Computed values

With r2SCAN + one-dimensional multiphonon theory with HSE06 coupling, we obtain for a substitutional K impurity at the Ga site in monoclinic gallium oxide (on the Ga site with 6 O neighbours at a mean 2.00 Å, net spin 1 μB at charge -1 and 0 μB at charge -2) (remark: one charge is never the lowest (negative U); the host also self-traps holes; from an extrapolated curve; near or past the s-wave limit, so it only shows fast capture; such values missed their lab check badly, and real capture can be far faster) a σ_p(T = 300 K) for direct multiphonon capture of a hole at a defect of charge -2 of 8.4e-14 cm².